First-principles data

near-interfacial O_i defect in an a-ZrO$_{2}$/a-Al$_{2}$O$_{3}$ stack, charge-dependent bonding (+2: 2 Al + 1 O, -2: 4 Al), 4.9 Å within a-Al$_{2}$O$_{3}$ from interface 1
functional: DFT-HSE06
remark: one site in one model; a metastable level; includes a wider rearrangement of the stack; not converged with the cell's size; this method missed its lab check
unrelaxed trap level (-1 → -2, initial-state geometry) above the valence band top of amorphous ZrO$_{2}$: 3.72 eV
ionic relaxation energy in charge state -2 after a vertical transition from charge state -1: 2.04 eV
unrelaxed trap level (-2 → -1, initial-state geometry) above the valence band top of amorphous ZrO$_{2}$: 0.26 eV
ionic relaxation energy in charge state -1 after a vertical transition from charge state -2: 1.42 eV
configuration coordinate displacement ΔQ for the -1/-2 transition: 3.1 amu^½ Å